Computed values

ωB97M-V//ωB97X-D3(BJ) gives the gas-phase dissociative ionization e⁻ + Ga(NMe2)3 → Ga(NMe2)2 + NMe2⁺ (rearranged) + 2 e⁻ (remark: not checked against measurements) a thermodynamic threshold (T = 0 K) of 8.93 eV.

ωB97M-V//ωB97X-D3(BJ) predicts that the gas-phase ion-pair formation e⁻ + ScCp2Br → ScCp2⁺ + Br⁻ + e⁻ (remark: not checked against measurements) has a thermodynamic threshold (T = 0 K) of 6.22 eV.

CCSD(T)//ωB97X-D3(BJ) predicts that the gas-phase dissociative ionization e⁻ + HiPr-fmd → (CH3)2CHNHCHNC(CH3)2 + H⁺ + 2 e⁻ (parent molecule: N,N'-diisopropylformamidine) has a thermodynamic threshold (T = 0 K) of 17.29 eV.

r2SCAN-D4//ωB97X-D3(BJ) predicts that the gas-phase dissociative electron attachment e⁻ + Sb(SiMe3)Cl2 → Sb(SiMe3)Cl⁻ + Cl (remark: not checked against measurements) has a thermodynamic threshold (T = 0 K) of 1.68 eV.

CCSD(T)//ωB97X-D3(BJ) gives the gas-phase dissociative electron attachment e⁻ + CoCp(NH3) → CoCp⁻ + NH3 (remark: not checked against measurements; some of this molecule's thresholds have a large triples correction; a structure keeps a stray imaginary mode) a thermodynamic threshold (T = 0 K) of 0.63 eV.

r2SCAN-D4//ωB97X-D3(BJ) predicts that the gas-phase dissociative ionization e⁻ + Sc(NH2)(NEtMe)2 → Sc(NH2)(NEtMe)⁺ (rearranged) + NEtMe + 2 e⁻ (remark: not checked against measurements) has a thermodynamic threshold (T = 0 K) of 8.69 eV.

ωB97M-V//ωB97X-D3(BJ) predicts that the gas-phase dissociative ionization e⁻ + Mg(EtCp)(OH) → Mg(OH)⁺ + EtCp + 2 e⁻ (remark: not checked against measurements) has a thermodynamic threshold (T = 0 K) of 10.82 eV.

ωB97M-V//ωB97X-D3(BJ) gives the gas-phase dissociative ionization e⁻ + Ti(OMe)4(OMe2) → Ti(OMe)3(OMe2) + OCH3⁺ (rearranged) + 2 e⁻ (remark: not checked against measurements) a thermodynamic threshold (T = 0 K) of 10.93 eV.